First-principles data

formula; space group; case; theory; result
TiGeSi; Cmcm; -; DFT-r2SCAN; formation energy from the elements -0.47 eV atom⁻¹
calcium copper silicide Ca3Cu2Si2; R-3m; -; DFT-r2SCAN; formation energy from the elements -0.42 eV atom⁻¹
cubic perovskite cesium calcium chloride; Pm-3m; -; DD-r²SCANH with spin-orbit coupling; DD-r²SCANH E_g(min. direct) − E_g(fundamental) 0.18 eV
ordered Hg0.5Cd0.5O; R-3m; -; DD-r²SCANH with spin-orbit coupling; DD-r²SCANH E_g(min. direct) − E_g(fundamental) 0.00 eV
ZrCuAu2; Fm-3m; (110) surface; DFT-r2SCAN; E_surf 1.38 J/m2
PdPb2 intermetallic; I4/mcm; (332) surface; r²SCAN+rVV10; E_surf 0.75 J/m2
CaMgSi; Pnma; -; DFT-PBEsol; formation energy from the elements -0.47 eV atom⁻¹
NC–Si–O–Si(NH)–Br dimers at +1.5% strain; -; -; DFT-PBE; destabilisation due to strain and steric congestion 1.03 eV per dimer